According to PBEsol, NaPbSeCl in R3m (remark: without LO-TO splitting) has a top zone-centre optical mode of 167 1/cm.
According to HSE06, MoW3O12 in Pm (+1.6% biaxial strain in the (001) plane) (remark: doubtful: two programs disagree under PBEsol) has a shortest W–neighbor distance in the first coordination shell of 1.733 Å and a longest W–neighbour distance in the first coordination sphere of 2.256 Å.